Computed values

wurtzite-phase Al0.67Sc0.33N(0001) layer between two platinum (111) contacts held at the same potential, 8 cation planes thick, ordered alloy with zigzag chains of the rarer cation, fcc Pt strained to fit the film, abrupt single-domain model, polarized from bottom to top, with one added H atom in the top electrode, one per 55 Å², neutral cell, planes counted from the interface that the polarization points away from by r2SCAN+rVV10 (remark: not checked against measurements) -> local band energy relative to EF in cation plane 1, with the defect minus without -0.01 eV, local band energy relative to EF in cation plane 2, with the defect minus without -0.03 eV, local band energy relative to EF in cation plane 3, with the defect minus without -0.05 eV, local band energy relative to EF in cation plane 4, with the defect minus without -0.06 eV, local band energy relative to EF in cation plane 5, with the defect minus without -0.07 eV, local band energy relative to EF in cation plane 6, with the defect minus without -0.10 eV